formula, symmetry, theory, formation energy [eV per atom], experiment
VBaO3, #194, r²SCAN, -2.92, -
CrMg3S4, #140, HSE, -1.44, -
monocalcium ferrite (CaFe2O4), #166, r²SCAN, -2.10, "CaFe2O4 (Pnma): formation enthalpy -363.37 kcal/mol, or -2.251 eV/atom (298 K)"
ordered Na0.25Li0.75Cl, #121, HSE, -1.93, -
CoLi2GeO4, #7, r2SCAN+U, -1.99, -
orthorhombic perchlorate of potash, -, HSE, -0.63, formation enthalpy -433 kJ/mol (orthorhombic)
Al(OH)F2·H2O, #8, r2SCAN+rVV10, -2.25, -
cubic Laves phase Ir2Eu, -, r²SCAN, -0.58, -
CsAgTe, I4/mmm, r2SCAN+rVV10, -0.61, -
TiNaOF3, #9, r²SCAN, -3.38, -
TcP2O7, I-42d, r²SCAN, -2.02, -
ScSr2O4, #139, r²SCAN, -3.01, -
Ca2BiF7, Fmm2, HSE, -3.39, -
Hf2Sc2B5C, #164, r²SCAN, -0.94, -
Au3Dy2Si3, #38, r²SCAN, -0.73, -
Tl5Te3, I4/mcm, r2SCAN+rVV10, -0.34, "formation enthalpy -216.7 kJ/mol, or -0.2807 eV/atom (298 K)"
Ba2PbIrO6, C2/m, r²SCAN, -1.87, -
GdSbO4, I41/a, r2SCAN+rVV10, -2.59, -
Sc3V2F15, Pmm2, r2SCAN+U, -3.83, -
SnCa3Cs2Sb4, #132, GGA-PBE, -0.66, -
aluminum orthoarsenate (AlAsO4), #216, GGA-PBE, -1.92, AlAsO4 (P3121): formation enthalpy -1431.1 kJ/mol (298.15 K)
CsRb2Au3Bi2, R-3m, r2SCAN+rVV10, -0.43, -
CaSi5P5F2, R3m, r2SCAN+rVV10, -1.09, -
monostrontium ruthenate (SrRuO3), #74, r²SCAN, -2.05, -
V2Ni5O9F3, #1, r2SCAN+rVV10, -1.95, -
CeLuPaO6, P-3m1, r2SCAN+U, -3.84, -
Nb2Cs5S4Cl9, #71, r2SCAN+rVV10, -1.84, -
Be2Si, Fm-3m, GGA-PBE, 0.24, -
Mo2Tl3Cl9, #160, r2SCAN+rVV10, -1.29, -
Zr2As, #194, r²SCAN, -0.71, -
SrNaN, #12, r2SCAN+rVV10, -0.42, -
In3Li7O8, #164, r²SCAN, -1.89, -